Calculated properties

Si: the Si(001) surface with 2 P, 1 Si and 1 H added, structure e33028 / r2SCAN meta-GGA / energy from the start: -4.03 eV